DFT results

We ran DFT (PBEsol) on hafnium(IV) oxide (HfO2) [#137] (-1.2% strain applied along the [001] axis) and found that its calculated bandgap energy is 4.55 eV. Experimentally, unstrained HfO2 (monoclinic, P21/c) has a band gap of 5.7 eV.